{"compound": "MoSTe", "space_group": "Pnma, #62", "system": "P_S, 1-in-8 replacement", "method": "r²SCAN+rVV10", "remark": "doubtful: the moment doesn't fit the electron count, so bands are partly filled on this k-mesh", "total magnetic moment per cell [Bohr magnetons]": 0.774, "largest local magnetic moment (spin contribution) [Bohr magnetons]": 0.182}
{"compound": "LiLuS2", "space_group": "R-3m", "method": "DFT (PBEsol)", "bulk elastic modulus [GPa]": 55}